Compound; System; Method; Result
reactant complex (RC) of the protolysis Hf(CH₃O)₃(OH)(g) + H₂O(g) → Hf(CH₃O)₂(OH)₂(g) + CH₃OH(g); singlet; ωB97X-D3(BJ); "H-O distance (bond that the reaction forms) 2.17 Å; H-O Mayer bond order (bond that the reaction forms) 0.03"
reactant complex of the gas-phase reaction MoCp2 + B(OH)(OSiH3)2 → MoH(OB(OSiH3)2)Cp2; "triplet; second reactant: a molecular model of boron's hydroxyl; surface modeled: silica"; ωB97X-D3(BJ); "H-O distance (bond that the reaction breaks) 0.98 Å; H-O Mayer bond order (bond that the reaction breaks) 0.86; Mo-H distance (bond that the reaction forms) 2.69 Å; Mo-H Mayer bond order (bond that the reaction forms) 0.06; Mo-O distance (bond that the reaction forms) 3.66 Å; Mo-O Mayer bond order (bond that the reaction forms) 0.00"